Calculated properties

## OH-terminated α-cristobalite SiO2(101) with 4.9 single Si-OH groups per nm², band of the torsion of OH bonded to Hf (one mode per cell) at the reacting site after the step Hf-O-H* + Hf(NMe2)4 → Hf-O-Hf(NMe2)3* + HNMe2 (earlier: HfCl4 binds at O-H and loses Cl as HCl, then H2O replaces the grafted group's Cl with OH, releasing HCl (three times)), 1.6 nm² cell
r2SCAN+rVV10 results
remark: not checked against measurements; the product may have lower forms; less sure, as it couples to atoms that were held
IR intensity per cell with the field normal to the surface: 23 km/mol

## (2×1)-reconstructed Si(100) surface with each dimer capped by one NH2 and one H and all NH2 on the same side of the row, band of the twist of CH2 bonded to C and N (mixed with the wag of CH2 bonded to C and N; 3 modes per cell) at the reacting site after the step N-H* + Hf(NEtMe)4 → N-Hf(NEtMe)3* + HNEtMe, 1.2 nm² cell
DFT (PBEsol) results
remark: not checked against measurements; the product may have lower forms; rough, from few k-points
in-plane IR intensity per cell (x + y): 32 km/mol

## β-Si3N4(10-10) surface terminated with 4.5 NH2 and 4.5 NH per nm², band of the antisymmetric N-H stretch of hydrogen-bonded NH2 bonded to Si (4 modes per cell) at the reacting site before the step N-H* + Hf(NMe2)4 → N-Hf(NMe2)3* + HNMe2, 1.3 nm² cell
rev-vdW-DF2 results
remark: not checked against measurements
IR intensity per cell with the field normal to the surface: 0.2 km/mol